Computed values

Hf6ZrTi in No. 187, (0001) face
functional: r²SCAN
adsorption energy of whole H2O in r2SCAN: -0.87 eV

KLiS in No. 129, elements: metals
functional: r2SCAN+rVV10
energy of the cheapest swap of two unlike atoms: 2.23 eV

CsHf2Sb3O12 in No. 167
functional: r²SCAN
hole self-trapping energy: 1.29 eV
depth of the self-trapped hole's level: 3.07 eV

La2Pd3Cd in No. 62, (1 0 3) face
functional: r²SCAN
surface energy: 1.09 J/m²

Nb6RuPd in No. 200, (3 1 2) face
functional: r²SCAN
surface energy: 2.62 J/m²

Mg3Ag4In in R-3m
functional: r2SCAN+rVV10
bulk modulus: 79 GPa

Ca2BeN2 in No. 12
functional: the study of doping limits (r2SCAN, against HSE06's band edges)
p-type doping limit above the valence-band top: 0.65 eV
n-type doping limit below the conduction-band bottom: -0.76 eV

Cd2Ge2AsP3 in No. 5
functional: HSE
theoretical least direct gap: 1.35 eV
theoretical band gap with spin-orbit coupling: 1.33 eV